Calculated properties

When hole carriers in CuGaS₂ (copper gallium disulfide) (No. 31) is calculated with HSE06 + spin-orbit coupling, the thermopower at 900 K for a doping level of 1e+18 cm⁻³ is 291 μV/K, the thermopower at 900 K for a doping level of 1e+19 cm⁻³ is 424 μV/K, the thermopower at 900 K for a doping level of 1e+20 cm⁻³ is 233 μV/K and the thermopower at 900 K for a doping level of 1e+21 cm⁻³ is 61 μV/K.
We ran r²SCAN on La₂GeMoO₈ (No. 82) and found that its Raman shift Δν̃ of the most intense peak is 901 cm-1, its percent area of the most intense Raman band is 45, its absolute Raman scattering efficiency of the strongest line is 700 ×10⁻⁹ per cm per sr, its total Raman scattering efficiency is 1500 ×10⁻⁹ per cm per sr and its mean optical dielectric constant is 4.29.
We ran r²SCAN on BaSiTeO6 (P-31c) (at 300 K) and found that its median mean free path Λ of thermal energy carriers is 28 nm, its median group velocity of heat-carrying phonons is 2.8 km s⁻¹ and its τ_median of heat-conducting phonons is 12 ps.
We ran r²SCAN on TiB (Pnma) and found that its Drude plasma frequency is 4.5 eV, its vF,rms is 0.42 ×10⁶ m/s, its logarithmic average phonon frequency ω_log is 39 meV, its root-mean-square phonon energy ħω_2 weighted by electron–phonon coupling is 46 meV, its EPC constant λ × second moment of the phonon energy ⟨ω²⟩ is 610 meV² and its λ-weighted median phonon energy is 35 meV.
We ran HSE06 + spin-orbit coupling on hole carriers in Ga₃O₃(PO₄) (No. 160) and found that its thermopower at 300 K for a doping level of 1e+18 cm⁻³ is 750 μV/K, its thermopower at 300 K for a doping level of 1e+19 cm⁻³ is 552 μV/K, its thermopower at 300 K for a doping level of 1e+20 cm⁻³ is 354 μV/K and its thermopower at 300 K for a doping level of 1e+21 cm⁻³ is 164 μV/K.
We ran r2SCAN+U and HSE06 on CaMn(SeO₄)₂ (No. 119) and found that its static dielectric constant ε0 is 10.3.
When hole carriers in Sr₂ZnAsN (No. 11) is calculated with HSE06 + spin-orbit coupling, the thermopower at 300 K for a doping level of 1e+18 cm⁻³ is 432 μV/K, the thermopower at 300 K for a doping level of 1e+19 cm⁻³ is 241 μV/K, the thermopower at 300 K for a doping level of 1e+20 cm⁻³ is 96 μV/K and the thermopower at 300 K for a doping level of 1e+21 cm⁻³ is 14 μV/K.
When Sr₃GeO₅ (No. 130) (at 300 K) is calculated with r²SCAN, the percentage ratio of third-order to harmonic forces under classical thermal sampling is 16, the percentage share of four-phonon interactions in the scattering of heat-conducting phonons is 14 and the coherences' conductivity κC as a percentage of total lattice thermal conductivity is 26.
We ran r²SCAN on magnesium metasilicate post-perovskite (No. 63) and found that its Mg-projected ⟨ωph⟩ is 304 cm-1, its Si-projected ⟨ωph⟩ is 504 cm-1 and its O-projected ⟨ωph⟩ is 546 cm-1.
When intermetallic ZrTi₂Ni₉ (No. 166) is calculated with r²SCAN, the Δa/a (%) per 1% ΔV/V is 0.34 and the percent change in lattice parameter c per 1% change in volume is 0.31.
We ran HSE06 + spin-orbit coupling on electrons in CdSe (P63mc) and found that its maximum power factor divided by relaxation time at 300 K is 1.3 ×10¹⁰ W/(m K² s), its maximum power factor divided by relaxation time at 600 K is 3.6 ×10¹⁰ W/(m K² s) and its maximum power factor divided by relaxation time at 900 K is 6.6 ×10¹⁰ W/(m K² s).
When Pt (platinum) (No. 225) is calculated with r²SCAN, the relative increase in electrical resistivity with temperature at 300 K is 0.35 % per K, the ρ(77 K) is 1.9 μΩ-cm, the 300 K resistivity of a 8 nm line along the most conductive of the three axes is 16 μΩ-cm, the current-weighted electron mean free path at 300 K is 5.5 nm, the τ_Drude (300 K) is 6.7 fs and the electronic thermal conductivity from the Wiedemann–Franz law at 300 K is 79 W m⁻¹ K⁻¹.